DFT results

| formula | space group | method | distance to the valence top of the other spin [eV] |
|---|---|---|---|
| Cs(BF4)2 | C2/m | DFT-r2SCAN | 0.02 |
| ordered Na$_{0.5}$Li$_{0.5}$YbF$_4$ | Cmcm | DFT-r2SCAN | 1.00 |
| RuKRbF$_6$ | P312 | DFT-r2SCAN | 0.72 |
| GdTmP$_2$O$_8$ | I$\bar{4}$m2 | DFT-r2SCAN | 0.01 |
| YbHF$_{10}$B$_2$ | P2$_1$/m | DFT-r2SCAN | 0.73 |
| CuK$_6$F$_{12}$ | R$\bar{3}$ | DFT-r2SCAN | 0.55 |
| NaB$_2$F$_8$ | C2/m | r2SCAN+rVV10 | 0.03 |
| C$_6$H$_{20}$FeN$_{14}$O$_8$ | P$\bar{1}$ | r2SCAN+rVV10 | 1.48 |
| BeNa$_2$RbF$_6$ | C2/c | DFT-r2SCAN | 0.01 |
| AlCa$_2$F$_8$ | C2/m | DFT-r2SCAN | 0.05 |
| MoRbF$_6$ | Immm | r2SCAN+U | 2.99 |
| SrYbF5 | C2/c | DFT-r2SCAN | 1.00 |